Simulation summary

At the PBEsol level, Mg3AsBi (space group Pm) (remark: doubtful: this method may have relaxed the cell to another structure than the given one) shows a density of states within about 0.4 eV of the Fermi level of 0.092 states/eV per atom.
According to PBEsol, a neutral H interstitial in NbC (space group F-43m) (32-atom cell) has a density of states within about 0.4 eV of the Fermi level of 0.468 states/eV per atom.
At the PBE level, Ag_Cu in cupric oxide (space group P4_2/mmc) (25% Ag) (remark: doubtful: the average over energy may be far from the value at the Fermi level itself, and can even change the other way) shows a density of states within about 0.4 eV of the Fermi level of 0.545 states/eV per atom.
At the PBE level, C substituting for N (next to 1 Ge) in CdGeN2 (space group P3m1) (25% C) shows a density of states within about 0.4 eV of the Fermi level of 0.222 states/eV per atom.
At the r2SCAN level, Zr_Hf in rock-salt hafnium nitride (space group Fm-3m) (3.7% Zr) shows a density of states within about 0.4 eV of the Fermi level of 0.274 states/eV per atom.
At the PBEsol level, hafnium nitride (Hf4N3) (space group I4/mmm) shows a density of states within about 0.4 eV of the Fermi level of 0.435 states/eV per atom.
At the PBEsol level, S substituting for As in SrCu2As2 (space group P-3m1) (16.7% S) shows a density of states within about 0.4 eV of the Fermi level of 0.607 states/eV per atom.
At the PBEsol level, P_C in NbSiC2 (space group P-4m2) (1 in 16) shows a density of states within about 0.4 eV of the Fermi level of 0.487 states/eV per atom.
At the PBEsol level, the Sr-Ca-La compound Sr6CaLa7 (space group Pm) shows a density of states within about 0.4 eV of the Fermi level of 1.496 states/eV per atom and an energy of mixing from Sr3Ca4 and Sr3La4 in the R3m structure of 21.82 meV/atom.
At the r2SCAN+D3(BJ) level, Ta2WMoS8 (space group Pmm2) shows a density of states within about 0.4 eV of the Fermi level of 0.373 states/eV per atom.
At the AM05 level, Cu4Zn (space group I4/m) shows a density of states within about 0.4 eV of the Fermi level of 0.299 states/eV per atom.
According to r2SCAN, Ge_Si (next to 2 Hf, 6 Si and 4 Ti) in ordered Hf0.25Ti0.75Si2 (space group C2) (1 in 24) has a density of states within about 0.4 eV of the Fermi level of 0.257 states/eV per atom.
According to PBEsol, zinc tin arsenide (space group R3m) has a density of states within about 0.4 eV of the Fermi level of 0.097 states/eV per atom.
At the r2SCAN+rVV10 level, a neutral Zr-on-Nb antisite in ZrTiNbN3 (space group Imm2) (30-atom cell) shows a density of states within about 0.4 eV of the Fermi level of 0.373 states/eV per atom.
At the BLYP level, niobium tungsten molybdenum silicide (NbWMoSi6) (space group I4mm) shows a density of states within about 0.4 eV of the Fermi level of 0.227 states/eV per atom.
At the PBE+D3(BJ) level, WNbSe2Te2 (space group P3m1) shows a density of states within about 0.4 eV of the Fermi level of 0.470 states/eV per atom.